Computed values

Crystal & Space group & System & Functional & ¹H isotropic hyperfine coupling constant [MHz] & ¹H dipolar hyperfine coupling T (A∥ = a_iso + 2T) [MHz] & Local spin population from Voronoi analysis [electrons] & s contribution to the site's PAW-sphere spin magnetisation [electrons] & l = 1 component of the spin population in the atom's PAW sphere [electrons] \\
\hline
zinc-blende GaP & F-43m & N on P's site next to interstitial H, charge 0, spin 1/2, about C3v symmetry, nucleus: H with 1 N at 1.04 Å, part of the defect, 2.12 Å from the atom with the most spin & HSE & -32.4 & 24.7 & 0.210 & -0.007 & 0.016 \\